Simulation summary

* GaN (space group P63mc) doped with 2.7×10²¹ cm⁻³ Hf (6.25% of the Ga sublattice), periodic array of neutral dopants, at the undoped r2SCAN lattice, no spin-orbit coupling: r²SCAN (remark: not checked against measurements) mean energy of the second-lowest Hf d level in the conduction band (above the valence band edge) 4.89 eV, bottom of the second-lowest Hf d level in the conduction band (above the valence band edge) 4.23 eV, top of the second-lowest Hf d level in the conduction band (above the valence band edge) 5.56 eV, filling of the second-lowest Hf d level in the conduction band 0.0 %, share on Hf of the second-lowest Hf d level in the conduction band 45 %